Q: What does SevenNet-0 (machine-learned potential) give for Ta₂ReS₄Se₂ in P3m1 (remark: doubtful: it includes the strain energy of another functional's geometry)?
A: The enthalpy of formation is -0.74 eV/atom.

Q: What does rev-vdW-DF2 give for SrLi2Au2Al2 in R-3m?
A: The enthalpy of formation is -0.48 eV/atom.

Q: What does MS2 give for GeSi$_8$C$_3$ in P3m1, no. 156 (remark: doubtful: it includes the strain energy of another functional's geometry)?
A: The enthalpy of formation is 0.38 eV/atom.

Task: estimate the r2SCAN+SOC result for SrCaPd2CuGe3 in P1 (+2% uniaxial strain along [001]).
Answer: density of states within about 0.4 eV of the Fermi energy 0.530 states/eV per atom

Q: What does r2SCAN meta-GGA give for Cu2CdGeSe4 in Aem2?
A: The total energy with respect to the I$\bar{4}$2m-ordered phase is 20.04 meV atom⁻¹.

Q: What does r2SCAN+rVV10 give for AlB$_2$N$_3$ in P6$_3$/m, no. 176?
A: The effective mass of electrons is 0.42 m_0.

Q: What does r2SCAN meta-GGA give for HfZr$_2$SiO$_8$ in Immm, no. 71?
A: The effective mass of electrons is 0.92 m_0.

Q: What does GGA-PBEsol give for TlICl$_6$ in R$\bar{3}$m, no. 166?
A: The density is 3.540 g/cc, the average nearest-neighbour interatomic distance is 2.651 Å, the a is 6.850 Å, the c-axis lattice parameter is 18.84 Å and the first-shell ⟨d⟩ at the Cl site is 2.485 Å.

Task: estimate the HSE06 hybrid DFT result for BaB2O3F2 in P31m (on the lattice of PbB2O3F2).
Answer: theoretical minimum direct band gap 9.809 eV and hole effective mass m$_h$* harmonically averaged over directions 1.810 m_0

Q: What does MS-B86bl give for La2Ni3 in P-3m1?
A: The enthalpy of formation is -0.23 eV/atom.

Task: estimate the GGA-PBEsol result for TiMoNiRu$_5$ in Pmm2, no. 25.
Answer: enthalpy of formation -0.10 eV/atom

Task: estimate the SCAN0 result for Rb2CuAgHfTe4 in C222 (at 3 GPa).
Answer: theoretical energy band gap 2.62 eV

Task: estimate the DFT-LDA result for Sr$_4$CrFeO$_6$ in C2/m, no. 12 (+0.8% axial strain in the [001] direction).
Answer: total magnetic moment per atom 0.00 Bohr magnetons per atom

Task: estimate the MACE-MPA-0 (machine-learned potential) result for Cd$_2$Be$_3$O$_5$ in I$\bar{4}$m2, no. 119.
Answer: mean atomic volume 10.2 Å^3/atom

Task: estimate the GGA-PBEsol result for Ca5B3O9F in Cm (+2.25% shear strain between [100] and [010]).
Answer: median energy of optical excitations 10.14 eV, ΔE vs. the undeformed cell 1.014 meV atom⁻¹ and shear component of the stress tensor 1.158 GPa

Q: What does HSE06 hybrid DFT give for CaTiIrAl in F$\bar{4}$3m, no. 216?
A: The theoretical minimum direct band gap is 1.821 eV, the Voigt–Reuss–Hill shear modulus is 52.45 GPa, the Young's modulus (Voigt–Reuss–Hill average) is 139.3 GPa, the elastic stiffness constant C$_{11}$ is 209.8 GPa, the elastic stiffness constant C$_{12}$ is 98.19 GPa and the elastic stiffness constant C$_{44}$ is 50.32 GPa.